Simulation summary

Ni2Si (dinickel silicide) [Pnma, orthorhombic], Cl(i) center, under 1 bar of Cl2, if no compound forms by PBEsol on rescaled r2SCAN geometries (remark: not checked against measurements; the small cell strains the interstitial, raising its energy) → log10 of the chlorine solubility (atoms per host atom) at 100 °C -82.4, log10 of the chlorine solubility (atoms per host atom) at 400 °C -47.9, log10 of the chlorine solubility (atoms per host atom) at 800 °C -31.9
WSi2 (tungsten disilicide) [I4/mmm, tetragonal], Cl(i) center, under 1 bar each of HCl and H2, if no compound forms by r2SCAN (remark: not checked against measurements) → log10 of the chlorine solubility (atoms per host atom) at 100 °C -138.7, log10 of the chlorine solubility (atoms per host atom) at 400 °C -79.3, log10 of the chlorine solubility (atoms per host atom) at 800 °C -51.6
Nb (niobium metal) [Im-3m, cubic], Cl(i) center, under 1 bar each of HCl and H2, if no compound forms by r2SCAN (remark: not checked against measurements) → log10 of the chlorine solubility (atoms per host atom) at 100 °C -27.1, log10 of the chlorine solubility (atoms per host atom) at 400 °C -17.2, log10 of the chlorine solubility (atoms per host atom) at 800 °C -12.5